HSE06 run on Si(001)/SiO2 interface, Si dangling bond (backed by three Si, a model of the Pb1 centre) with Al in place of the Si near the interface, Si side of interface 2, d = 0.7 Å (remark: one site in one model; shallow levels aren't counted) finished: stable defect charge state q from VBM to CBM of Si = 0.00 e
HSE06 run on Si dangling bond (backed by two N and one O) with added Cl near the interface of Si4O5N2 on Si(001), 1.9 Å into the a-Si4O5N2 from interface 1 (remark: one site in one model; shallow levels aren't counted; a lower structure may be missing) finished: stable defect charge state q from VBM to CBM of Si = 0.00 e
HISS run on Si dangling bond with two Si back bonds and one O back bond near the Si(001)/HfO2 interface after F addition, distance from interface 1 0.5 Å, within Si, upper (001) face adjoining HfO2 (remark: one site in one model; shallow levels aren't counted; a lower structure may be missing) finished: stable defect charge state q from VBM to CBM of Si = 0.00 e
r²SCAN run on silicon dangling bond with two silicon back bonds and one oxygen back bond near the interface of lanthanum-doped HfO2 on SiO2/Si(001), distance from interface 1 0.5 Å, within Si, upper (001) face adjoining SiO2 (remark: one site in one model; shallow levels aren't counted) finished: stable defect charge state q from VBM to CBM of Si = 0.00 e